{"formula": "L12 Pt3Sn", "sg": "Pm-3m", "case": "+1% biaxial strain in the (111) plane", "xc": "GGA-PBEsol", "density of states within about 0.2 eV of the Fermi level [states/eV per atom]": 0.313, "mean Fermi velocity [10⁵ m/s]": 3.062, "energy relative to the unstrained cell [meV/atom]": 3.266, "mean in-plane stress, positive in tension [GPa]": 3.126}